PdNiAuIn [Pmmm], -3% biaxial strain in the (001) plane
functional: OFR2
theoretical band gap: 0.00 eV

trigonal YBiO2S [P3m1]
functional: HSE06
theoretical band gap: 3.34 eV

rhombohedral MgCdO2 [R-3m], +2.4% equibiaxial strain in (0001), other strain components zero
functional: HSE06
theoretical band gap: 2.63 eV

tetragonal Zn2Mg3Te5 [I-4m2]
functional: B3PW91
theoretical band gap: 2.89 eV

RuB [P-6m2], +1% biaxial strain in the (10-10) plane
functional: HSE06
theoretical band gap: 0.00 eV

zinc-blende mercury(II) selenide, (110) in-plane biaxial strain of -2%
functional: PBEsol
theoretical band gap: 0.00 eV
experiment: unstrained HgSe (F-43m): band gap = 0.0 eV (zero-gap material)

hexagonal pentacopper silicide [P-62m]
functional: WC
theoretical band gap: 0.00 eV

wurtzite gallium mononitride, (10-10) in-plane biaxial strain of -2%
functional: HSE06
theoretical band gap: 3.35 eV
experiment: unstrained GaN (2H, P63mc): band gap = 3.4 eV

cubic TiZr2V [F-43m], in the TiNb2V lattice
functional: AM05
theoretical band gap: 0.00 eV

MgCdSe2 [R3m]
functional: mBJ
theoretical band gap: 2.55 eV

Sc2ZnAl3 [R-3m], -0.75% biaxial strain in the (0001) plane
functional: HSE06
theoretical band gap: 0.00 eV

tetragonal TlGaF4 [P4/mmm], in the CsGaF4 lattice
functional: HSE06
remark: doubtful: two programs disagree under PBEsol
theoretical band gap: 5.76 eV

tetragonal Ge3Si5 [I-42m]
functional: HSE06
theoretical band gap: 1.04 eV

tetragonal Li2PbGeTe4 [I-42m]
functional: SOGGA11-X
theoretical band gap: 2.70 eV

orthorhombic CeCoGe3 [Fmm2]
functional: r2SCAN
theoretical band gap: 0.00 eV
experiment: CeCoGe3 (BaNiSn3 type, I4mm): band gap = 0 eV (a metal, no gap)

rhombohedral CrAlF6 [R-3]
functional: HSE06
theoretical band gap: 5.51 eV

monoclinic Sc4Se4TeS [C2/m]
functional: DD-RSH-CAM
theoretical band gap: 1.61 eV

half-Heusler TiCoSb [F-43m], -2% uniaxial strain along [110]
functional: sX-LDA
theoretical band gap: 0.47 eV

tetragonal Ag2HgGeS4 [I-42m]
functional: sX-LDA
theoretical band gap: 1.07 eV

cubic PtIn2 [Fm-3m], uniaxial strain ∥ [110]: +2.25%
functional: r²SCAN+SOC
theoretical band gap: 0.00 eV

rhombohedral BaCuZnIn [R3m]
functional: r²SCAN+SOC
theoretical band gap: 0.00 eV

hexagonal KAs4O6Br [P6/mmm], in the KAs4O6Cl lattice
functional: r2SCAN
theoretical band gap: 3.61 eV

tetragonal MgCuPd2 [P4/mmm]
functional: HSE06
theoretical band gap: 0.00 eV

trigonal germanium disulphide [P3_121], (0001) in-plane biaxial strain of +1.5%
functional: mBJ
theoretical band gap: 2.73 eV
experiment: unstrained GeS2 (phase not stated): band gap = 3.4 eV

monoclinic InGa3AsN3 [Pm]
functional: LDA
theoretical band gap: 0.00 eV

orthorhombic In2Al2P3As [Fmm2]
functional: HSE06
theoretical band gap: 2.03 eV

γ-indium(II) selenide [R3m], (0001) in-plane biaxial strain of +2.4%
functional: r²SCANh
theoretical band gap: 0.75 eV
experiment: unstrained InSe (rhombohedral, R3m): band gap = 1.32 eV (indirect)

triclinic RbCdSbBr3Cl3 [P1]
functional: r2SCAN
theoretical band gap: 3.44 eV

orthorhombic InGa2Al3Sb6 [Pmm2]
functional: HSE06
theoretical band gap: 1.13 eV

tetragonal Hg2SnPbP4 [I-4]
functional: HSE06
theoretical band gap: 0.00 eV

tetragonal La4Hg3Zn [P4/mmm], external pressure of 8 GPa
functional: WC
theoretical band gap: 0.00 eV

B2 IrAl, uniaxial strain ∥ [001]: -0.75%
functional: HSE06
theoretical band gap: 0.00 eV